First-principles data

We ran GGA-PBEsol on Ta₂NbN₃ (P-62c) and found that its mean density of states in a window of roughly ±0.4 eV centred on EF is 0.115 states/eV per atom. We ran DFT-LDA on YSc₃B₈ (P6/mmm) and found that its mean density of states in a window of roughly ±0.4 eV centred on EF is 0.312 states/eV per atom. When a neutral Al vacancy in Al (Fm-3m) (36-atom cell) is calculated with GGA-PBEsol, the mean density of states in a window of roughly ±0.4 eV centred on EF is 0.415 states/eV per atom. We ran r2SCAN meta-GGA on NbMoS3 (P21/m) and found that its mean density of states in a window of roughly ±0.4 eV centred on EF is 0.352 states/eV per atom. We ran optB88-vdW on HfTaC2 (R-3m) and found that its mean density of states in a window of roughly ±0.4 eV centred on EF is 0.274 states/eV per atom. When TiBiRu2O6 (R3) is calculated with GGA-PBEsol (remark: doubtful), the mean density of states in a window of roughly ±0.4 eV centred on EF is 0.415 states/eV per atom and the electron spin polarization in an energy window around EF is -38.94 %. When TaSi₄C₅ (P3m1) is calculated with revTPSS, the mean density of states in a window of roughly ±0.4 eV centred on EF is 0.214 states/eV per atom. When neutral cobalt on the nickel site in CoNiAl₂ (Pmma) (32-atom supercell) is calculated with r2SCAN meta-GGA, the mean density of states in a window of roughly ±0.4 eV centred on EF is 0.372 states/eV per atom, the electron spin polarization in an energy window around EF is 4.80 %, the total magnetization of the cell is 7.558 Bohr magnetons and the largest single-site spin moment (m_max) is 1.000 Bohr magnetons. We ran DFT-LDA on a germanium dopant on an aluminum site in B2 AlNi (substitution level 1/16) and found that its mean density of states in a window of roughly ±0.4 eV centred on EF is 0.427 states/eV per atom. When a chlorine dopant on a carbon site (site 2 of 3) in Ta₄NbC₅ (R-3m) (substitution level 1/20) is calculated with r2SCAN meta-GGA, the mean density of states in a window of roughly ±0.4 eV centred on EF is 0.308 states/eV per atom. When neutral iridium on the aluminum site in Ir₃Al (Pm-3m) (32-atom supercell) is calculated with rev-vdW-DF2, the mean density of states in a window of roughly ±0.4 eV centred on EF is 0.854 states/eV per atom. We ran GGA-PBE on cubic Laves phase ScIr₂ and found that its mean density of states in a window of roughly ±0.4 eV centred on EF is 0.750 states/eV per atom.